r²SCAN predicts that orthorhombic Eu4PdPt3 in Pmm2, orthorhombic has a net magnetization of 1.65 T and a spin polarization ratio at the Fermi level of 88 %.
r²SCAN gives tetragonal Ni5Ir in P4/mmm, tetragonal a net magnetization of 0.75 T and a spin polarization ratio at the Fermi level of -60 %.
r²SCAN+U gives NaBaNpCl6 in P-31c a net magnetization of 0.16 T.
r²SCAN+U gives trigonal Li3MoCl6 in P-31c, trigonal a net magnetization of 0.17 T.
r²SCAN gives rhombohedral Li3SrFeN3 in R-3, rhombohedral a net magnetization of 0.38 T and a spin polarization ratio at the Fermi level of 100 %.
r²SCAN+U predicts that monoclinic Sr3Ca5Mn7TiO24 in Cm, monoclinic has a net magnetization of 0.082 T.
r²SCAN+U gives monoclinic Li2CrVO4 in C2/m, monoclinic a net magnetization of 0.16 T.
r²SCAN predicts that CsRb2GdF6 in C2/m has a net magnetization of 0.36 T.
r²SCAN+rVV10 predicts that triclinic Na2Cu(C5O5)2·6H2O in P-1, triclinic has a net magnetization of 0.029 T.
r²SCAN predicts that rhombohedral Cs2Zn3NpF12 in R-3m, rhombohedral has a net magnetization of 0.11 T.
r²SCAN predicts that monoclinic CsRb2NpF6 in C2/m, monoclinic has a net magnetization of 0.19 T.
r²SCAN+U gives triclinic KMn(HSO4)(SO4)·2H2O in P1, triclinic a net magnetization of 0.27 T.
r²SCAN+U+rVV10 predicts that RbCaMn2Cl8 in P-3 has a net magnetization of 0.32 T and a spin polarization ratio at the Fermi level of 100 %.
r²SCAN gives orthorhombic MoFe14Ga in Cmmm, orthorhombic a net magnetization of 2.11 T and a spin polarization ratio at the Fermi level of -24 %.
r²SCAN gives trigonal Cs3K2ScF9 in P-3m1, trigonal a net magnetization of 0.038 T and a spin polarization ratio at the Fermi level of -100 %.
r²SCAN gives trigonal La6CoGe2S14 in P3, trigonal a net magnetization of 0.064 T.
r²SCAN+U predicts that monoclinic Ag3FeCl2F6 in C2/m, monoclinic has a net magnetization of 0.19 T and a spin polarization ratio at the Fermi level of 38 %.
r²SCAN+U predicts that monoclinic BaFePoO6 in C2, monoclinic has a net magnetization of 0.33 T.
r²SCAN+rVV10 gives trigonal KScPuBr6 in P-31c, trigonal a net magnetization of 0.22 T.
r²SCAN+rVV10 gives Tl5NpS4 in C2/m a net magnetization of 0.16 T and a spin polarization ratio at the Fermi level of 49 %.
r²SCAN gives cubic Ca12Pd6Sn in Im-3, cubic a net magnetization of 0.028 T and a spin polarization ratio at the Fermi level of -22 %.
r²SCAN predicts that trigonal LiEuGaF6 in P-31c, trigonal has a net magnetization of 0.68 T.
r²SCAN+rVV10 gives monoclinic Cs3Y2PuTe6 in C2/m, monoclinic a net magnetization of 0.12 T.
r²SCAN gives cubic NbMnCoRu in F-43m, cubic a net magnetization of 1.04 T and a spin polarization ratio at the Fermi level of 57 %.